CsRbSbF5 (Amm2) by r2SCAN => longest distance from Rb to its first shell of neighbours 3.488 Å
BiIn2S6Sb (No. 6) by MGGAC (remark: doubtful) => hole mass (harmonic mean over directions) 0.968 m_e
Ag3Sc2 (No. 139), at 2.5 GPa by PBEsol (remark: without LO-TO splitting) => highest zone-center phonon 242 cm-1
CSZr2 (No. 160) by PET-OMat-S (machine-learned potential) => formation energy -1.4 eV/atom
As3BrHg2 (No. 15) by r2SCAN => formation energy -0.2 eV/atom
FeO6Pb2W (No. 225) by LDA => density of states within about 0.2 eV of the Fermi level 0.238 states/eV per atom, spin polarisation near the Fermi level -99.97 %, largest spin moment on one atom 3.644 μB
In3N6Sc2Y (No. 12) by PBEsol => computed smallest direct gap 2.209 eV
AsF3 (No. 40) by BEEF-vdW => lowest optical phonon at the zone centre (negative if imaginary) 35.87 cm⁻¹